Simulation summary

Task: estimate the r²SCAN result for MoTa4C4 (space group No. 156).
Answer: formation energy -0.6 eV atom⁻¹

Q: What does r²SCAN+rVV10 give for Ge7WTe16 (space group No. 82)?
A: The formation energy is 0.0 eV atom⁻¹.

Task: estimate the r²SCAN result for Ga3Ni12W (space group No. 123).
Answer: formation energy -0.2 eV atom⁻¹

Task: estimate the r²SCAN result for SrAg3Sb2 (space group C2/m) (no spin).
Answer: formation energy -0.4 eV atom⁻¹

Task: estimate the r²SCAN result for Y3RbO5 (space group No. 62).
Answer: formation energy -3.4 eV atom⁻¹

Task: estimate the r²SCAN result for HfTiC (space group C2/m).
Answer: formation energy -0.7 eV atom⁻¹

Q: What does r²SCAN give for Al11TlMg17 (space group No. 8)?
A: The formation energy is 0.0 eV atom⁻¹.

Q: What does GGA-PBEsol give for GaZr2N (space group No. 194)?
A: The formation energy is -1.3 eV atom⁻¹.